Relaxed structures from a DFT study of a Si dangling bond (backed by three Si) near the interface of HfO2 on Si(001)

They can include metastable forms and reference structures, such as a clean host or a free molecule. Learned potentials proposed many of the starting structures, and made any amorphous part.

A reaction's end (H4Hf39O90Si104, charge -1, net moment 1 μB), relaxed in r2SCAN:
237
Lattice="10.8885 0 0 0 10.8885 0 -0.3885 -0.5417 31.6355" pbc="T T T"
O 1.351 9.365 0.157
O 1.207 4.163 0.269
Si 7.65 8.39 0.39
Si 0.172 10.486 0.403
Si 5.373 10.718 0.436
Si 2.414 3.081 0.552
Si 7.458 3.186 0.743
Si 5.842 4.981 0.727
Si 10.878 5.197 0.652
Si 2.406 8.231 0.697
Si 1.243 1.324 1.685
Si 9.339 9.487 1.702
Si 6.548 1.346 1.852
Si 9.317 4.037 1.933
Si 3.986 4.117 1.933
Si 6.707 6.804 1.901
Si 3.942 9.513 1.89
Si 1.149 6.758 1.972
Si 8.03 -0.006 3.12
Si 2.564 0.031 3.185
Si 10.74 2.617 3.156
Si 5.299 8.138 3.238
Si 10.642 8.165 3.212
Si 5.231 2.672 3.293
Si 2.6 5.458 3.279
Si 8.066 5.485 3.304
Si 1.207 4.031 4.543
Si 1.171 9.539 4.532
Si 6.682 9.531 4.54
Si 3.888 1.332 4.641
Si 9.371 1.318 4.555
Si 6.643 4.079 4.585
Si 3.927 6.82 4.635
Si 9.397 6.819 4.669
Si 5.307 -0.024 5.929
Si 10.716 -0.019 5.937
Si 8.023 2.706 5.917
Si 10.775 5.417 5.94
Si 2.539 8.189 5.93
Si 2.542 2.714 5.966
Si 5.287 5.435 5.963
Si 8.005 8.187 5.958
Si 6.657 1.349 7.3
Si 1.179 1.35 7.304
Si 3.919 4.076 7.327
Si 9.386 4.069 7.282
Si 1.223 6.796 7.315
Si 6.651 6.816 7.305
Si 3.929 9.521 7.29
Si 9.369 9.524 7.33
Si 2.572 0.002 8.63
Si 8.034 5.451 8.621
Si 8.008 -0.002 8.683
Si 5.295 2.709 8.664
Si 10.729 2.721 8.659
Si 2.579 5.447 8.692
Si 5.275 8.157 8.656
Si 10.734 8.152 8.667
Si 3.906 1.351 10.02
Si 9.379 1.373 10.028
Si 1.199 4.074 10.038
Si 6.675 4.109 9.984
Si 9.378 6.781 10.028
Si 1.233 9.525 9.998
Si 6.62 9.519 10.032
Si 3.955 6.801 10.052
Si -0.111 0.018 11.341
Si 8.032 2.776 11.346
Si 5.243 -0.008 11.379
Si 2.57 2.724 11.393
Si 5.326 5.421 11.385
Si 10.746 5.439 11.402
Si 7.98 8.12 11.355
Si 2.587 8.18 11.368
Si 6.593 1.457 12.629
Si 9.387 9.514 12.6
Si 1.271 6.791 12.726
Si 1.217 1.37 12.779
Si 3.955 4.072 12.751
Si 9.387 4.088 12.788
Si 6.661 6.759 12.795
Si 3.903 9.516 12.794
Si 8.014 0.077 13.788
Si -0.148 8.172 13.952
Si 5.286 2.719 14.136
Si 2.678 5.481 14.113
Si 5.252 8.106 14.123
Si 2.555 0.016 14.171
Si -0.11 2.755 14.154
Si 8.014 5.389 14.191
Si 6.701 9.63 15.129
Si 9.254 1.35 15.293
Si 9.474 6.821 15.385
Si 1.165 9.451 15.412
Si 1.369 4.103 15.503
Si 3.981 1.319 15.573
Si 6.605 4.053 15.603
Si 3.937 6.813 15.652
Si 8.117 8.378 16.414
Si 10.35 -0.264 16.526
Si 5.585 0.001 16.741
Si 0.212 5.745 16.702
Si 7.698 2.323 16.773
Si 2.939 2.977 16.901
Si 2.437 8.18 16.928
Si 5.151 5.243 17.09
H 1.297 6.96 17.07
O 9.195 9.507 17.186
O 6.658 1.134 17.32
O 7.005 7.663 17.323
O 4.045 4.047 17.58
O 10.597 0.443 18.005
H 8.396 2.861 17.968
O 5.081 9.9 17.976
O -0.133 5.286 18.193
O 2.368 2.352 18.312
O 5.758 5.766 18.532
Hf 5.99 7.994 19.026
Hf 9.238 10.222 19.281
Hf 0.984 1.395 19.447
O 7.731 8.968 19.412
O 3.919 7.839 19.594
Hf 3.638 9.937 19.627
O 1.638 10.306 19.556
O 10.548 2.815 19.808
O 8.558 6.136 19.847
O 8.07 0.869 19.874
O 4.297 1.023 19.92
O 5.95 2.993 20.015
Hf 10.07 4.826 20.001
Hf 3.921 3.137 20.175
O 10.117 8.727 20.284
Hf 6.801 4.947 20.428
O 2.466 4.536 20.481
O 5.459 9.697 20.596
Hf 6.218 0.854 20.747
O 8.47 3.754 20.669
O 10.468 0.361 20.777
O 6.514 7.13 20.759
O 4.799 5.043 21.042
O 2.068 1.952 21.068
Hf 3.321 6.589 21.13
Hf 8.385 7.843 21.168
Hf 9.186 1.974 21.38
O 0.341 5.257 21.546
Hf 0.849 9.564 21.461
O 1.504 7.624 21.576
O 2.94 10.036 21.6
O 7.594 9.877 21.885
O 7.281 1.907 22.166
O 4.038 2.856 22.224
Hf 1.655 3.782 22.277
O 4.4 7.631 22.34
O 9.13 6.323 22.41
O 6.881 4.936 22.485
O 5.228 0.437 22.628
O -0.241 2.806 22.56
Hf 3.189 0.836 22.708
Hf 5.679 9.08 22.726
O 10.154 8.715 22.834
O 3.025 5.403 22.933
Hf 0.151 6.749 22.997
Hf 5.006 4.504 23.21
O 1.06 -0.273 23.256
O 7.408 7.947 23.251
O 9.207 0.752 23.388
O 2.033 2.227 23.672
Hf 8.599 9.738 23.712
Hf 7.821 5.994 24.009
Hf 0.203 1.46 24.081
Hf 6.768 1.471 24.078
O 0.855 5.025 24.06
O 1.63 7.711 24.343
O 5.993 3.236 24.392
O 6.656 10.341 24.433
O 3.298 -0.28 24.472
O 5.714 5.972 24.515
O 9.928 6.644 24.837
O 4.963 8.568 24.75
Hf 2.613 5.972 24.945
O 3.656 4.216 25.096
O 8.54 4.406 25.205
Hf 1.657 9.563 25.256
O 0.245 2.843 25.536
O 5.109 1.327 25.576
O 8.856 9.602 25.7
O 0.725 0.385 25.792
O 7.983 1.5 25.754
Hf 10.509 4.789 25.764
O 7.645 7.024 25.843
Hf 4.786 10.259 25.877
Hf 5.669 7.239 26.096
Hf 4.37 2.974 26.416
O 1.405 5.641 26.544
O 3.653 6.814 26.49
Hf 9.405 7.758 26.568
O 0.346 8.693 26.727
Hf 7.788 3.275 26.835
O 3.056 9.477 26.779
O 5.929 4.172 26.893
O 6.228 9.189 27.046
Hf 8.003 -0.146 27.303
Hf 0.474 1.813 27.358
O 2.5 2.68 27.351
O 9.766 3.366 27.351
O 9.888 5.978 27.509
O 4.494 0.32 27.934
O 9.816 0.481 27.859
O 7.093 1.69 28.009
Hf 2.323 6.651 28.115
O 6.112 6.723 28.118
O 8.894 8.885 28.214
O 1.432 0.208 28.546
O 7.822 4.314 28.735
O 3.667 5.277 28.687
Hf -0.073 9.709 28.692
O 4.729 2.941 28.771
Hf 3.126 9.92 28.797
Hf 5.851 4.877 28.882
Hf 10.075 4.611 29.021
O 1.643 8.45 28.992
O 0.518 2.961 29.093
O 6.941 -0.45 29.184
Hf 2.493 3.61 29.165
O 1.19 5.354 29.179
Hf 6.373 8.472 29.184
Hf 5.634 1.156 29.279
O 4.39 8.449 29.253
O 7.502 7.364 30.497
O 10.217 10.235 30.517
O 4.442 -0.025 30.653
O 2.779 2.426 30.748
O 5.378 4.866 30.801
H 7.27 2.304 30.895
O 9.775 5.114 30.913
H 2.669 7.01 31.176
O 6.099 9.026 31.581

A reaction's end (H4Hf39O90Si104, charge -1, net moment 1 μB), relaxed in r2SCAN:
237
Lattice="10.8885 0 0 0 10.8885 0 -0.3885 -0.5417 31.6355" pbc="T T T"
O 1.336 9.343 0.156
O 1.2 4.146 0.268
Si 7.64 8.377 0.384
Si 0.166 10.474 0.403
Si 5.362 10.707 0.431
Si 2.412 3.069 0.545
Si 7.449 3.172 0.739
Si 5.835 4.968 0.724
Si 10.875 5.184 0.654
Si 2.397 8.215 0.695
Si 1.241 1.309 1.683
Si 9.33 9.472 1.696
Si 6.539 1.33 1.847
Si 9.31 4.021 1.929
Si 3.981 4.101 1.931
Si 6.7 6.79 1.899
Si 3.933 9.497 1.886
Si 1.144 6.741 1.976
Si 8.019 -0.026 3.116
Si 2.556 0.012 3.184
Si 10.732 2.597 3.152
Si 5.288 8.119 3.235
Si 10.632 8.147 3.208
Si 5.223 2.653 3.29
Si 2.593 5.437 3.28
Si 8.057 5.466 3.301
Si 1.197 4.009 4.541
Si 1.161 9.518 4.531
Si 6.672 9.51 4.537
Si 3.879 1.311 4.639
Si 9.361 1.296 4.551
Si 6.634 4.058 4.583
Si 3.918 6.799 4.634
Si 9.387 6.799 4.666
Si 5.296 -0.047 5.928
Si 10.704 -0.042 5.935
Si 8.012 2.682 5.915
Si 10.764 5.394 5.937
Si 2.525 8.163 5.93
Si 2.53 2.689 5.965
Si 5.276 5.411 5.963
Si 7.993 8.163 5.956
Si 1.167 1.325 7.303
Si 6.647 1.324 7.299
Si 9.376 4.045 7.279
Si 3.907 4.05 7.326
Si 1.21 6.768 7.318
Si 6.64 6.791 7.303
Si 3.917 9.495 7.286
Si 9.357 9.499 7.329
Si 2.556 -0.029 8.626
Si 8.023 5.424 8.62
Si 7.994 -0.03 8.683
Si 5.282 2.681 8.664
Si 10.716 2.696 8.657
Si 2.564 5.416 8.695
Si 5.26 8.13 8.652
Si 10.717 8.123 8.669
Si 3.891 1.317 10.015
Si 9.365 1.347 10.026
Si 1.184 4.042 10.044
Si 6.665 4.08 9.981
Si 9.362 6.75 10.033
Si 1.218 9.496 9.998
Si 6.605 9.488 10.03
Si 3.94 6.773 10.05
Si -0.127 -0.013 11.337
Si 8.02 2.748 11.347
Si 5.23 -0.037 11.38
Si 2.549 2.671 11.394
Si 5.313 5.392 11.378
Si 10.731 5.408 11.408
Si 2.567 8.145 11.37
Si 7.952 8.085 11.359
Si 6.581 1.428 12.628
Si 9.36 9.49 12.588
Si 3.947 4.023 12.726
Si 1.255 6.76 12.736
Si 1.199 1.319 12.793
Si 9.372 4.057 12.795
Si 6.633 6.724 12.806
Si 3.887 9.483 12.792
Si 7.992 0.044 13.789
Si 10.696 8.142 13.941
Si 5.274 2.688 14.128
Si 2.661 5.404 14.086
Si 5.227 8.079 14.133
Si 2.546 -0.032 14.187
Si -0.118 2.723 14.163
Si 8.004 5.368 14.199
Si 6.686 9.598 15.139
Si 9.239 1.317 15.288
Si 9.479 6.767 15.4
Si 1.118 9.416 15.416
Si 1.322 4.092 15.514
Si 3.966 1.299 15.566
Si 6.599 4.018 15.598
Si 3.933 6.715 15.632
Si 8.122 8.346 16.407
Si 10.33 10.602 16.535
Si 1.991 7.617 16.637
Si 5.562 -0.018 16.738
Si 0.347 5.871 16.7
Si 7.685 2.287 16.77
Si 2.923 2.966 16.887
Si 5.155 5.199 17.094
O 9.182 9.489 17.194
O 6.642 1.103 17.331
O 7 7.65 17.324
O 4.044 4.015 17.59
O 10.597 0.426 18.007
H 8.388 2.834 17.959
H 2.181 8.058 18.039
O 5.017 9.886 17.964
O -0.015 5.421 18.217
O 2.367 2.337 18.301
O 5.75 5.757 18.526
Hf 5.98 8.002 19.007
Hf 9.228 10.232 19.285
Hf 0.992 1.397 19.441
O 7.713 8.99 19.405
O 1.675 10.297 19.538
O 3.912 7.891 19.574
Hf 3.68 9.999 19.69
O 10.576 2.842 19.779
O 8.581 6.16 19.847
O 8.084 0.898 19.875
O 4.322 1.066 19.927
O 5.965 3.016 20.027
Hf 10.117 4.865 19.951
Hf 3.928 3.174 20.164
O 10.111 8.751 20.297
Hf 6.825 4.966 20.422
O 2.474 4.566 20.473
O 8.499 3.781 20.632
O 5.484 9.739 20.625
O 6.515 7.136 20.733
O 10.485 0.382 20.773
Hf 6.243 0.91 20.76
O 4.81 5.069 21.035
O 2.077 1.972 21.06
Hf 3.338 6.624 21.125
Hf 8.378 7.856 21.161
Hf 9.21 2.018 21.362
O 0.342 5.283 21.537
Hf 0.858 9.589 21.467
O 1.518 7.653 21.572
O 2.951 10.076 21.629
O 7.62 9.905 21.888
O 7.315 1.95 22.172
O 4.033 2.896 22.218
Hf 1.665 3.813 22.269
O 4.42 7.673 22.325
O 9.138 6.361 22.417
O 6.898 4.958 22.479
O 5.246 0.492 22.639
O -0.226 2.83 22.553
Hf 3.201 0.883 22.725
Hf 5.697 9.124 22.742
O 10.184 8.746 22.848
O 3.034 5.441 22.926
Hf 0.162 6.772 22.992
Hf 5.016 4.534 23.202
O 7.41 7.969 23.242
O 1.071 -0.24 23.258
O 9.217 0.777 23.402
O 2.04 2.266 23.675
Hf 8.62 9.761 23.711
Hf 7.834 6.016 24.009
Hf 0.209 1.488 24.081
Hf 6.793 1.497 24.082
O 0.865 5.05 24.056
O 1.643 7.738 24.341
O 5.99 3.253 24.376
O 6.668 10.365 24.429
O 3.309 -0.238 24.483
O 5.726 5.997 24.509
O 9.939 6.665 24.837
O 4.967 8.596 24.751
Hf 2.622 5.997 24.943
O 3.666 4.244 25.089
O 8.548 4.427 25.211
Hf 1.666 9.589 25.256
O 0.252 2.868 25.537
O 5.136 1.351 25.596
O 8.859 9.623 25.704
O 0.733 0.411 25.791
O 7.995 1.521 25.766
Hf 10.519 4.813 25.765
O 7.655 7.05 25.838
Hf 4.792 10.285 25.886
Hf 5.678 7.263 26.092
Hf 4.381 3.001 26.41
O 1.416 5.667 26.544
O 3.665 6.836 26.487
Hf 9.415 7.78 26.567
O 0.352 8.721 26.721
Hf 7.804 3.292 26.848
O 3.061 9.5 26.779
O 5.944 4.187 26.893
O 6.233 9.205 27.048
Hf 8.013 -0.131 27.312
O 2.511 2.699 27.347
Hf 0.484 1.833 27.358
O 9.781 3.39 27.356
O 9.898 6.001 27.51
O 4.504 0.33 27.941
O 9.826 0.502 27.863
O 7.107 1.705 28.026
Hf 2.344 6.673 28.118
O 6.122 6.736 28.111
O 8.905 8.904 28.215
O 1.441 0.227 28.549
O 7.833 4.331 28.741
O 3.683 5.29 28.68
Hf -0.063 9.727 28.691
O 4.74 2.954 28.768
Hf 3.131 9.937 28.804
Hf 5.862 4.892 28.883
Hf 10.096 4.633 29.022
O 1.646 8.468 28.992
O 0.534 2.98 29.093
O 6.942 -0.443 29.191
Hf 2.509 3.623 29.164
O 1.207 5.373 29.181
O 4.379 8.44 29.236
Hf 6.364 8.48 29.183
Hf 5.644 1.169 29.285
O 7.489 7.355 30.489
O 10.221 10.24 30.518
O 4.434 -0.035 30.645
O 2.783 2.428 30.742
O 5.373 4.862 30.8
H 7.263 2.291 30.891
O 9.781 5.117 30.916
H 2.661 6.995 31.173
O 6.088 9.014 31.572

A reaction's end (H4Hf39O90Si104, charge -1, net moment 1 μB), relaxed in r2SCAN:
237
Lattice="10.8885 0 0 0 10.8885 0 -0.3885 -0.5417 31.6355" pbc="T T T"
O 1.356 9.358 0.154
O 1.208 4.155 0.272
Si 7.656 8.39 0.382
Si 0.177 10.479 0.395
Si 5.387 10.726 0.436
Si 2.417 3.075 0.543
Si -0.008 5.192 0.647
Si 7.466 3.181 0.738
Si 5.847 4.975 0.72
Si 2.415 8.226 0.689
Si 1.248 1.316 1.678
Si 9.346 9.48 1.696
Si 6.56 1.344 1.856
Si 9.322 4.031 1.931
Si 3.993 4.107 1.925
Si 6.713 6.799 1.892
Si 3.951 9.51 1.88
Si 1.156 6.753 1.964
Si 8.038 -0.014 3.119
Si 2.569 0.021 3.178
Si 10.745 2.608 3.152
Si 5.304 8.13 3.23
Si 10.648 8.157 3.205
Si 5.237 2.666 3.291
Si 2.605 5.448 3.271
Si 8.069 5.478 3.299
Si 1.213 4.022 4.537
Si 1.177 9.529 4.527
Si 6.687 9.52 4.535
Si 3.892 1.322 4.634
Si 9.377 1.308 4.552
Si 6.647 4.071 4.583
Si 3.934 6.81 4.625
Si 9.402 6.811 4.661
Si 5.311 -0.035 5.927
Si 10.722 -0.03 5.936
Si 8.025 2.695 5.916
Si 10.778 5.406 5.936
Si 2.542 8.175 5.925
Si 2.546 2.703 5.964
Si 5.289 5.424 5.963
Si 8.009 8.176 5.957
Si 1.182 1.341 7.305
Si 6.66 1.337 7.299
Si 3.923 4.062 7.328
Si 9.388 4.06 7.279
Si 1.228 6.781 7.313
Si 6.652 6.804 7.303
Si 3.927 9.511 7.284
Si 9.373 9.512 7.329
Si 2.571 -0.012 8.636
Si 8.037 5.439 8.626
Si 8.01 -0.016 8.689
Si 5.298 2.693 8.673
Si 10.73 2.713 8.665
Si 2.577 5.426 8.702
Si 5.27 8.145 8.655
Si 10.743 8.14 8.669
Si 3.907 1.331 10.029
Si 9.383 1.361 10.033
Si 6.681 4.091 9.99
Si 9.394 6.763 10.027
Si 1.235 9.514 10.009
Si 6.617 9.499 10.03
Si 1.202 4.05 10.058
Si 3.952 6.787 10.054
Si 7.982 8.101 11.347
Si -0.109 0.008 11.359
Si 5.243 -0.032 11.394
Si 2.565 2.686 11.425
Si 8.039 2.763 11.364
Si -0.138 5.424 11.425
Si 5.323 5.404 11.387
Si 2.579 8.161 11.386
Si 6.586 1.445 12.634
Si 9.367 9.51 12.594
Si 1.213 1.331 12.834
Si 3.948 4.065 12.757
Si 9.396 4.071 12.813
Si 6.67 6.734 12.784
Si 1.25 6.798 12.759
Si 3.897 9.496 12.813
Si 8.007 0.073 13.798
Si 10.694 8.171 13.97
Si 5.274 2.704 14.145
Si 2.662 5.453 14.13
Si 5.294 8.098 14.102
Si 2.537 -0.055 14.239
Si -0.091 2.76 14.204
Si 8.023 5.385 14.212
Si 6.707 9.621 15.142
Si 9.258 1.337 15.3
Si 9.496 6.781 15.418
Si 1.111 9.379 15.484
Si 3.965 1.307 15.581
Si 6.636 4.001 15.6
Si 1.337 4.158 15.567
Si 4.13 6.64 15.565
Si 8.124 8.354 16.412
Si 10.334 -0.276 16.527
H 3.213 7.524 16.63
Si 5.566 -0.011 16.745
Si 7.708 2.278 16.78
Si 0.366 5.958 16.768
Si 2.93 2.986 16.902
Si 5.221 5.16 17.1
Si 1.691 7.905 17.214
O 9.163 9.515 17.19
O 6.651 1.105 17.335
O 6.991 7.662 17.318
O 4.068 4.02 17.599
O 10.597 0.436 18.005
H 8.397 2.831 17.974
O 5.024 9.887 17.963
O -0.095 5.331 18.198
O 2.374 2.355 18.317
O 5.792 5.739 18.53
Hf 5.981 7.999 19.013
Hf 9.23 10.228 19.278
Hf 0.982 1.4 19.439
O 7.713 8.983 19.41
O 3.913 7.861 19.561
O 1.656 10.321 19.563
Hf 3.652 9.964 19.664
O 10.559 2.829 19.806
O 8.073 0.882 19.875
O 4.303 1.04 19.927
O 8.565 6.156 19.854
O 5.95 2.998 20.018
Hf 10.092 4.849 19.959
Hf 3.918 3.152 20.159
O 10.103 8.744 20.296
Hf 6.81 4.956 20.419
O 2.464 4.551 20.471
O 8.475 3.766 20.633
O 5.463 9.715 20.607
O 6.505 7.135 20.745
O 10.47 0.375 20.775
Hf 6.227 0.883 20.752
O 4.798 5.056 21.028
O 2.068 1.965 21.064
Hf 3.315 6.603 21.107
Hf 8.374 7.847 21.159
Hf 9.193 2.002 21.364
O 0.336 5.275 21.537
Hf 0.846 9.58 21.462
O 1.504 7.643 21.573
O 2.945 10.053 21.622
O 7.587 9.9 21.891
O 7.291 1.936 22.165
O 4.035 2.875 22.217
Hf 1.649 3.799 22.264
O 4.397 7.649 22.315
O 9.125 6.343 22.417
O 6.882 4.947 22.479
O 5.233 0.466 22.634
O -0.244 2.822 22.559
Hf 3.192 0.866 22.709
Hf 5.674 9.097 22.725
O 10.158 8.732 22.843
O 3.022 5.423 22.92
Hf 0.148 6.762 22.987
Hf 5.003 4.519 23.195
O 7.396 7.959 23.244
O 1.056 -0.26 23.26
O 9.203 0.766 23.394
O 2.029 2.247 23.669
Hf 8.598 9.751 23.705
Hf 7.816 6.006 24.003
Hf 0.198 1.475 24.075
Hf 6.771 1.487 24.071
O 0.853 5.04 24.053
O 1.629 7.725 24.339
O 5.986 3.249 24.384
O 6.647 10.357 24.441
O 3.295 -0.256 24.475
O 5.706 5.986 24.506
O 4.952 8.579 24.742
O 9.926 6.655 24.835
Hf 2.61 5.985 24.931
O 3.65 4.228 25.082
O 8.536 4.418 25.202
Hf 1.654 9.58 25.242
O 0.239 2.856 25.532
O 5.112 1.344 25.577
O 8.849 9.612 25.697
O 0.722 0.399 25.79
O 7.981 1.513 25.754
Hf 10.505 4.801 25.755
O 7.638 7.033 25.84
Hf 4.79 10.275 25.866
Hf 5.661 7.25 26.087
Hf 4.366 2.991 26.402
O 1.401 5.647 26.534
O 3.649 6.819 26.485
Hf 9.4 7.769 26.558
O 0.34 8.707 26.722
Hf 7.785 3.287 26.83
O 3.056 9.48 26.768
O 5.925 4.186 26.887
O 6.223 9.197 27.041
Hf 8 -0.132 27.295
O 2.495 2.691 27.342
O 9.761 3.376 27.349
Hf 0.47 1.823 27.351
O 9.886 5.989 27.505
O 4.491 0.328 27.927
O 9.814 0.49 27.857
O 7.093 1.705 28.01
Hf 2.311 6.653 28.102
O 6.102 6.734 28.112
O 8.889 8.892 28.21
O 1.43 0.215 28.542
O 7.817 4.329 28.732
O 3.66 5.287 28.685
Hf -0.075 9.715 28.678
O 4.723 2.952 28.763
Hf 3.12 9.921 28.772
Hf 5.845 4.888 28.874
Hf 10.071 4.619 29.013
O 1.642 8.451 28.982
O 0.516 2.968 29.089
O 6.939 -0.439 29.176
Hf 2.491 3.615 29.157
O 1.184 5.359 29.175
Hf 6.378 8.483 29.171
Hf 5.628 1.165 29.269
O 4.4 8.477 29.267
O 7.503 7.366 30.489
O 10.219 10.229 30.513
O 4.464 0.003 30.668
O 2.777 2.426 30.738
O 5.376 4.863 30.797
H 7.287 2.296 30.896
O 9.774 5.11 30.913
H 2.677 7.004 31.169
O 6.114 9.034 31.588
